{"compound": "bare GaN(10-10)", "system": "surface Ga atom (bonded to 3 N, and to Cl of the adsorbate; 0.1 Å below the adsorbate-free surface's top heavy atom) beside reacted AlMe2Cl (split into CH3AlCl (on Ga and N) and CH3 (on Ga)), coverage 1.01 per nm²", "method": "r2SCAN ΔSCF on r2SCAN+rVV10 geometries", "remark": "its lab check passed, but had no case like this; other products may be lower", "E_B(Ga 2p3/2) − E_B(substrate Ga 2p3/2) [eV]": 0.51, "Ga 2p3/2 CLS in the initial-state approximation, relative to the substrate peak [eV]": 0.40, "final-state term of ΔE_B(Ga 2p3/2) relative to the substrate peak [eV]": 0.11}